Simulation summary

Q: What does DD-r2SCANH with spin-orbit coupling give for NbGaSr₂O₆ (R-3, no. 148)?
A: The excess of the least direct gap over the band gap by DD-r2SCANH is 0.00 eV.

Task: estimate the DD-r2SCANH result for K₃BP₂ (Immm, no. 71).
Answer: excess of the least direct gap over the band gap by DD-r2SCANH 0.30 eV

Task: estimate the DD-r2SCANH with spin-orbit coupling result for CsNaTiO3 (Cmcm).
Answer: excess of the least direct gap over the band gap by DD-r2SCANH 0.07 eV

Q: What does DD-r2SCANH with spin-orbit coupling give for CaRb₂H₄ (I4/mmm, no. 139)?
A: The excess of the least direct gap over the band gap by DD-r2SCANH is 0.00 eV.

Task: estimate the DD-r2SCANH with spin-orbit coupling result for BiRbO₂ (R-3m, no. 166).
Answer: excess of the least direct gap over the band gap by DD-r2SCANH 1.05 eV

Task: estimate the DD-r2SCANH with spin-orbit coupling result for BaLi₂GeO₄ (P6₃cm, no. 185).
Answer: excess of the least direct gap over the band gap by DD-r2SCANH 0.06 eV

Q: What does DD-r2SCANH with spin-orbit coupling give for LaCaNaF₆ (P3, no. 143)?
A: The excess of the least direct gap over the band gap by DD-r2SCANH is 0.00 eV.

Q: What does DD-r2SCANH with spin-orbit coupling give for AlBe₃AgS₅ (P31m, no. 157)?
A: The excess of the least direct gap over the band gap by DD-r2SCANH is 0.12 eV.

Task: estimate the DD-r2SCANH with spin-orbit coupling result for Zn₃YP₃ (P6₃/mmc, no. 194).
Answer: excess of the least direct gap over the band gap by DD-r2SCANH 1.12 eV

Q: What does DD-r2SCANH with spin-orbit coupling give for β-niobium(V) oxynitride?
A: The excess of the least direct gap over the band gap by DD-r2SCANH is 0.13 eV.

Task: estimate the DD-r2SCANH with spin-orbit coupling result for RbLiCu2I4 (I222).
Answer: excess of the least direct gap over the band gap by DD-r2SCANH 0.43 eV

Task: estimate the DD-r2SCANH with spin-orbit coupling result for IrNaS₂ (P6₃/mmc, no. 194).
Answer: excess of the least direct gap over the band gap by DD-r2SCANH 0.07 eV

Task: estimate the DD-r2SCANH with spin-orbit coupling result for CsTaB₂O₆ (R-3m, no. 166).
Answer: excess of the least direct gap over the band gap by DD-r2SCANH 0.01 eV

Task: estimate the DD-r2SCANH with spin-orbit coupling result for Sn₂ScCsO₆ (C2/m, no. 12).
Answer: excess of the least direct gap over the band gap by DD-r2SCANH 0.00 eV

Q: What does DD-r2SCANH with spin-orbit coupling give for Ba2NBr (R-3m)?
A: The excess of the least direct gap over the band gap by DD-r2SCANH is 0.00 eV.

Task: estimate the DD-r2SCANH with spin-orbit coupling result for BeLiSb (P6₃mc, no. 186).
Answer: excess of the least direct gap over the band gap by DD-r2SCANH 0.37 eV

Task: estimate the DD-r2SCANH with spin-orbit coupling result for Cu2C6N5H4Br (Cc).
Answer: excess of the least direct gap over the band gap by DD-r2SCANH 0.17 eV

Q: What does DD-r2SCANH with spin-orbit coupling give for TlNaB₂S₆ (P1, no. 1)?
A: The excess of the least direct gap over the band gap by DD-r2SCANH is 0.44 eV.

Task: estimate the DD-r2SCANH with spin-orbit coupling result for SrBeO2 (Cmce).
Answer: excess of the least direct gap over the band gap by DD-r2SCANH 0.06 eV

Q: What does DD-r2SCANH with spin-orbit coupling give for silicon monoarsenide (P6₃/mmc, no. 194)?
A: The excess of the least direct gap over the band gap by DD-r2SCANH is 1.36 eV.

Q: What does DD-r2SCANH with spin-orbit coupling give for BaSr2GaS4Cl (I4/mcm)?
A: The excess of the least direct gap over the band gap by DD-r2SCANH is 0.02 eV.

Task: estimate the DD-r2SCANH result for titanium(IV) oxide (Pnma, no. 62).
Answer: excess of the least direct gap over the band gap by DD-r2SCANH 0.00 eV

Q: What does DD-r2SCANH with spin-orbit coupling give for CsLiCl2 (P4/nmm)?
A: The excess of the least direct gap over the band gap by DD-r2SCANH is 0.19 eV.

Q: What does DD-r2SCANH with spin-orbit coupling give for molybdic anhydride (Cc, no. 9)?
A: The excess of the least direct gap over the band gap by DD-r2SCANH is 0.08 eV.

Q: What does DD-r2SCANH with spin-orbit coupling give for double perovskite TaScCa₂O₆?
A: The excess of the least direct gap over the band gap by DD-r2SCANH is 0.00 eV.

Task: estimate the DD-r2SCANH result for LiB₃ (I4/mcm, no. 140).
Answer: excess of the least direct gap over the band gap by DD-r2SCANH 0.00 eV

Task: estimate the DD-r2SCANH with spin-orbit coupling result for YTeI (Pmmn).
Answer: excess of the least direct gap over the band gap by DD-r2SCANH 0.06 eV

Task: estimate the DD-r2SCANH result for LiClF₂ (C2/c, no. 15).
Answer: excess of the least direct gap over the band gap by DD-r2SCANH 0.03 eV

Task: estimate the DD-r2SCANH with spin-orbit coupling result for AlCdSbTe (P3m1, no. 156).
Answer: excess of the least direct gap over the band gap by DD-r2SCANH 0.00 eV

Task: estimate the DD-r2SCANH result for LBO (LiB3O5) (Pna21).
Answer: excess of the least direct gap over the band gap by DD-r2SCANH 0.00 eV

Q: What does DD-r2SCANH with spin-orbit coupling give for ZnLiNaBr₄ (Pc, no. 7)?
A: The excess of the least direct gap over the band gap by DD-r2SCANH is 0.00 eV.

Task: estimate the DD-r2SCANH with spin-orbit coupling result for Nb₂NaRbO₆ (R3m, no. 160).
Answer: excess of the least direct gap over the band gap by DD-r2SCANH 0.00 eV